(111) surface of iridium with 25% of its fcc hollows occupied by oxygen in a 2×2 superstructure, surface Ir atom (bonded to 9 Ir, and to F of the adsorbate; 1.2 Å below the adsorbate-free surface's top heavy atom; one of 2 alike) beside reacted F2 (split into 2 × F (on Ir)), surface coverage 0.98 nm⁻² by PBEsol ΔSCF on r2SCAN+rVV10 geometries (remark: its lab check passed, but had no case like this; other products may be lower) -> Ir 4f7/2 BE (vs. EF, one-point calibration to experiment) 60.85 eV, Ir 4f7/2 CLS relative to the substrate component 0.04 eV